[r²SCAN] low-density amorphous InGaZnO4 (4.75 g/cm³), Ga atom (bonded to 4 O at 1.82 to 1.86 Å), defect-free, quenched sample 2 (remark: such values missed their lab check; a learned potential made the glass): NQCC C_Q for Ga-71 = -16.3 MHz, quadrupole asymmetry parameter η = 0.50